DFT results

BaCaSn2O6 (Pmc21) was studied in r²SCAN, where its energy spacing of the two uppermost valence bands equals 0.00 eV.
Within r2SCAN+rVV10, tetragonal AgIn₃P₂Se₂ (P4̄m2, tetragonal) is found to have an energy spacing of the two uppermost valence bands of 0.00 eV.
Within r²SCAN, tetragonal Rb₃TcH₈ (I4̄2m, tetragonal) is found to have an energy spacing of the two uppermost valence bands of 2.32 eV.
KH2PO4 (P-1) was studied in r²SCAN, where its energy spacing of the two uppermost valence bands equals 0.01 eV.
Within r²SCAN, monoclinic LiCuMg₂O₄ (C2/c, monoclinic) is found to have an energy spacing of the two uppermost valence bands of 0.16 eV.
Within r2SCAN+rVV10, orthorhombic ZnPt(NH₃)₄(C₂O₄)₂·4H₂O (Immm, orthorhombic) is found to have an energy spacing of the two uppermost valence bands of 0.14 eV.
Within r²SCAN, trigonal Ba₃ZnSb₂O₉ (P3̄m1, trigonal) is found to have an energy spacing of the two uppermost valence bands of 0.00 eV.
Within r²SCAN, trigonal ordered Cs₁.₅Na₀.₅AgH₃ (P3̄m1, trigonal) is found to have an energy spacing of the two uppermost valence bands of 0.18 eV.
triclinic C₁₁H₉Cl₂NO₅ (P1̄, triclinic) was studied in r2SCAN+rVV10, where its energy spacing of the two uppermost valence bands equals 0.02 eV.
Within r2SCAN+rVV10, triclinic C₇H₉FN₂O₂ (P1̄, triclinic) is found to have an energy spacing of the two uppermost valence bands of 0.00 eV.
monoclinic CsRbSiTeS₂ (C2/m, monoclinic) was studied in r2SCAN+rVV10, where its energy spacing of the two uppermost valence bands equals 0.23 eV.
triclinic C₁₃H₂₁NO₂ (P1̄, triclinic) was studied in r2SCAN+rVV10, where its energy spacing of the two uppermost valence bands equals 0.03 eV.
Within r²SCAN, Sr3SiO5 (I4/mcm) is found to have an energy spacing of the two uppermost valence bands of 0.00 eV.
tetragonal AgCuGa₂Se₄ (I4̄, tetragonal) was studied in r²SCAN, where its energy spacing of the two uppermost valence bands equals 0.08 eV.
rhombohedral CaIn₂As₂O₇ (R32, rhombohedral) was studied in r²SCAN, where its energy spacing of the two uppermost valence bands equals 0.17 eV.
Within r2SCAN+rVV10, orthorhombic (H₃O)Cl·5H₂O (Pbcm, orthorhombic) is found to have an energy spacing of the two uppermost valence bands of 0.00 eV.
Within r2SCAN+rVV10, trigonal Sr(BF₄)₂ (P3̄m1, trigonal) is found to have an energy spacing of the two uppermost valence bands of 0.00 eV.
Within r2SCAN+rVV10, tetragonal CsGe₂Cl₅ (I4/mcm, tetragonal) is found to have an energy spacing of the two uppermost valence bands of 0.00 eV.
RbLiF2 (C2/c) was studied in r²SCAN, where its energy spacing of the two uppermost valence bands equals 0.00 eV.
Within r²SCAN, orthorhombic BaCeO₃ (Pnma, orthorhombic) is found to have an energy spacing of the two uppermost valence bands of 0.00 eV.
tetragonal CsBrCl (I4/mmm, tetragonal) was studied in r2SCAN+rVV10, where its energy spacing of the two uppermost valence bands equals 0.04 eV.
Within r2SCAN+rVV10, RbK2TaSe4 (I-42m) is found to have an energy spacing of the two uppermost valence bands of 0.04 eV.
tetragonal TlAcF₄ (I4₁/amd, tetragonal) was studied in r²SCAN, where its energy spacing of the two uppermost valence bands equals 0.00 eV.
orthorhombic Cs₃Ge₂Br₄Cl₃ (Imm2, orthorhombic) was studied in r2SCAN+rVV10, where its energy spacing of the two uppermost valence bands equals 0.46 eV.
Within r²SCAN, monoclinic Cd₅(BO₃)₃F (Cm, monoclinic) is found to have an energy spacing of the two uppermost valence bands of 0.02 eV.
RbGe2SiP3 (Pmc21) was studied in r2SCAN+rVV10, where its energy spacing of the two uppermost valence bands equals 0.00 eV.
Within r2SCAN+rVV10, monoclinic C₁₂H₁₆S₂ (Pc, monoclinic) is found to have an energy spacing of the two uppermost valence bands of 0.02 eV.
Within r²SCAN, BaCN2 (R-3c) is found to have an energy spacing of the two uppermost valence bands of 0.00 eV.
Within r²SCAN, tetragonal RaMg₂RuH₈ (P4₂/mmc, tetragonal) is found to have an energy spacing of the two uppermost valence bands of 0.00 eV.
Within r2SCAN+rVV10, monoclinic C₇H₈Cl₂O₄ (C2, monoclinic) is found to have an energy spacing of the two uppermost valence bands of 0.07 eV.
monoclinic C₁₃H₁₈N₄O₃ (C2/c, monoclinic) was studied in r2SCAN+rVV10, where its energy spacing of the two uppermost valence bands equals 0.10 eV.
Within r2SCAN+rVV10, orthorhombic Ba₂CdAs₂ (Cmc2₁, orthorhombic) is found to have an energy spacing of the two uppermost valence bands of 0.11 eV.